Computed values

| Crystal | Symmetry | Functional | Remark | Result |
|---|---|---|---|---|
| Pm-3m NbO(110) on R3m GeTe(11-20) | - | r²SCAN+rVV10 with HSE06 band edges | this method failed a lab check: a barrier's change between two metals on one substrate | Schottky barrier to the conduction band 0.14 eV; Schottky barrier to the valence band 0.46 eV |
| Hf3Fe8Zn | R3m | r²SCAN+SOC | - | μ_orb of Zn (spins ∥ c) -0.002 μ_B; Zn orbital moment for magnetization along the a axis -0.002 μ_B |